First-principles data

InBN2 (P-4m2) by PBEsol (remark: without LO-TO splitting) → top zone-centre optical mode 881 cm-1
KB3S5 (P1) by PBEsol (remark: without LO-TO splitting) → top zone-centre optical mode 960 cm-1